DFT results

Ru2NiGa3 in P4/mmm | PET-OMat-S (machine-learned potential) | highest zone-center phonon frequency of the computed cell 244.0 cm^-1
Pt2Ta3 in Fmmm, No. 69 | EAM (force field) (remark: doubtful: it relaxed to a cell whose proportions differ from the given one's by over 8%) | highest zone-center phonon frequency of the computed cell 160.7 cm^-1
PtNaRbC2 in P3m1, No. 156 | r²SCAN | highest zone-center phonon frequency of the computed cell 1835 cm^-1
NaCl-type aluminum monophosphide | PET-OMat-S (machine-learned potential) | highest zone-center phonon frequency of the computed cell 334.1 cm^-1
W4InScCu2O16 in C2, No. 5 | HSE06 | highest zone-center phonon frequency of the computed cell 923.0 cm^-1 | mixing energy relative to CuInW2O8 and CuScW2O8 in the C2/c structure 0.247 meV per atom
ScLu3C2Cl4 in Pm, No. 6 | r²SCAN+D3(BJ) | highest zone-center phonon frequency of the computed cell 581.4 cm^-1 | mixing energy relative to Lu2CCl2 and Sc2CCl2 in the R-3m structure 5.597 meV per atom
ordered Sr0.5Ca1.5SnO4 in Pm, No. 6 | r²SCAN+D3(BJ)-ATM | highest zone-center phonon frequency of the computed cell 621.5 cm^-1 | mixing energy relative to Ca2SnO4 and Sr2SnO4 in the Pbam structure 7.019 meV per atom
CdMgBaGe2 in F222, No. 22 | PET-OMat-S (machine-learned potential) | highest zone-center phonon frequency of the computed cell 218.8 cm^-1 | mixing energy relative to BaMg2Ge2 and BaCd2Ge2 in the I4/mmm structure -3.283 meV per atom
TaRbS3 in Amm2, No. 38 | PBEsol | highest zone-center phonon frequency of the computed cell 482.6 cm^-1
Al5InN6 in P31m, No. 157 | r²SCAN+D3(BJ) | highest zone-center phonon frequency of the computed cell 784.4 cm^-1
InAuTeSe in P1, No. 1 | r²SCAN | highest zone-center phonon frequency of the computed cell 221.3 cm^-1 | mixing energy relative to AuInTe2 and AuInSe2 in the P1 structure 11.35 meV per atom
CuLuSrS3 in Cmcm, No. 63 | r²SCAN | highest zone-center phonon frequency of the computed cell 307.9 cm^-1
Ag2P in Fm-3m, No. 225 | PET-MAD-S 1.6 (machine-learned potential) | highest zone-center phonon frequency of the computed cell 252.2 cm^-1
SnLi2N2 in P-3m1, No. 164 | PBEsol+U | highest zone-center phonon frequency of the computed cell 598.2 cm^-1
beta-strontium carbodiimide | PBEsol | highest zone-center phonon frequency of the computed cell 2045 cm^-1
Al2B4AsP3Sb2 in Cm, No. 8 | HSE06 | highest zone-center phonon frequency of the computed cell 720.2 cm^-1 | mixing energy relative to AlB2P2Sb and AlB2As2Sb in the P3m1 structure -24.87 meV per atom